{"compound": "HfZrTaO6", "space_group": "P-3m1", "system": "P-3m1 order with 33% unlike pairs", "method": "MACE-MPA-0 (machine-learned potential)", "G_VRH [GPa]": 89.76, "E_Hill [GPa]": 241.7, "frequency of the highest optical mode at Γ in the computed cell [1/cm]": 569.5, "energy relative to the P3m1 ordering [meV atom⁻¹]": 4.829}
{"compound": "Zn₂PI", "space_group": "R3m", "system": "at 1.5 GPa", "method": "DFT-PBEsol", "relative volume change [%]": -4.369}
{"compound": "InCu3O2", "space_group": "R-3m", "method": "DFT-PBEsol", "atomic volume [Å3/atom]": 15.4}
{"compound": "ordered Sn₀.₅Ge₀.₅Te", "space_group": "Pmc2₁", "method": "SCAN", "remark": "doubtful: so small a gap may close between the k-points", "calculated band gap Eg [eV]": 0.04}